Calculated properties

Crystal, Space group, System, Theory, Result
cubic Pt3Sn, "Pm-3m, #221", keeping the Ti3Sn lattice, GGA-PBE, elastic modulus C44 42.03 GPa; VRH Poisson's ratio 0.363; aggregate compressional wave velocity VP 3.324 km/s; isotropic aggregate VS 1.542 km/s; θD from elastic constants 197.2 K
rhombohedral ordered Ge0.75Si0.25, "R3m, #160", -0.75% (0001) biaxial strain, DFT-LDA, mean atomic volume 20.9 Å^3/atom